* 4H-germanium, (0001) slab, 6.6 Å thick hydrogen-passivated film: DFT (PBEsol) surface energy relative to the bulk and H2 molecules 0.258 J/m²
* silicon-I, (1 1 0) slab, 13.6 Å thick hydrogen-passivated film: PET-OMat-S (machine-learned potential) surface energy relative to the bulk and H2 molecules 0.087 J/m²
* 2H-Si0.5Ge0.5, (11-20) slab, 9.9 Å thick hydrogen-passivated film: DFT (PBEsol) (remark: doubtful: it includes the strain energy of another functional's geometry) surface energy relative to the bulk and H2 molecules 0.248 J/m²
* ordered Sn0.5Ge0.5 (No. 164), (10-10) slab, 7.4 Å thick hydrogen-passivated film: PET-MAD-S 1.6 (machine-learned potential) surface energy relative to the bulk and H2 molecules 0.322 J/m²
* hexagonal diamond (carbon), (10-10) slab, 6.5 Å thick hydrogen-passivated film: PET-MAD-S 1.6 (machine-learned potential) surface energy relative to the bulk and H2 molecules -0.639 J/m²
* ordered Sn0.25Si0.75 (No. 156), (11-20) slab, 6.0 Å thick hydrogen-passivated film: DFT-LDA (remark: doubtful: it includes the strain energy of another functional's geometry) surface energy relative to the bulk and H2 molecules 0.022 J/m²
* 2H-SiC (P63mc), (10-10) surface, 8.0 Å film, hydrogen-capped: rev-vdW-DF2 (remark: doubtful: it includes the strain energy of another functional's geometry) surface energy relative to the bulk and H2 molecules 0.201 J/m²
* Si3Ge2Sn (No. 156), (11-20) slab, 4.0 Å thick hydrogen-passivated film: DFT (PBEsol) surface energy relative to the bulk and H2 molecules 0.222 J/m²
* SnGe3 (R3m), (11-20) surface, 4.2 Å film, hydrogen-capped: r2SCAN+rVV10 (remark: doubtful: it includes the strain energy of another functional's geometry) surface energy relative to the bulk and H2 molecules 0.426 J/m²
* SnGe5 (No. 12), (1 1 0) slab, 7.9 Å thick hydrogen-passivated film: LAK (remark: doubtful: it includes the strain energy of another functional's geometry) surface energy relative to the bulk and H2 molecules 0.297 J/m²
* SnSi2Ge3 (I-4m2), (100) surface, 4.0 Å film, hydrogen-capped: PET-OMat-S (machine-learned potential) surface energy relative to the bulk and H2 molecules 0.187 J/m²
* ordered Si0.5Sn0.5 (No. 40), (1 0 0) slab, 4.2 Å thick hydrogen-passivated film: DFT (PBEsol) (remark: doubtful: the reference from which the result counts may be unsound) surface energy relative to the bulk and H2 molecules 0.205 J/m²
* GeSi2 (No. 12), (0 0 1) slab, 11.5 Å thick hydrogen-passivated film: DFT (PBE) surface energy relative to the bulk and H2 molecules 0.193 J/m²
* alpha-tin, (1 1 0) slab, 4.7 Å thick hydrogen-passivated film: DFT (r2SCAN) surface energy relative to the bulk and H2 molecules 0.475 J/m²
* SnSi2 (Imm2), (010) surface, 6.2 Å film, hydrogen-capped: PET-MAD-S 1.6 (machine-learned potential) surface energy relative to the bulk and H2 molecules 0.404 J/m²